Computed values

Calculations on monoclinic Ti3O5 (space group P2/c) with r2SCAN+U yield an electron DOS mass mde of 6.2 mₑ, an electron effective density of states (Nc) at room temperature of 3.9e+20 per cm³, an E(next same-spin CB) − E(lowest CB) of 0.06 eV, a valence-band hole effective mass of 8.1 mₑ, a DOS effective mass m*_DOS (holes) of 9.4 mₑ and an effective density of states at the valence band edge at room temperature of 7.2e+20 per cm³.